Simulation summary

| Crystal | Space group | Theory | Nearest neighbours (Ge–O) [Å] | Nearest neighbours (Sb–O) [Å] |
|---|---|---|---|---|
| Ge<sub>3</sub>Sb<sub>4</sub>O<sub>12</sub> | I-43d | r2SCAN | 1.75 | 2.01 |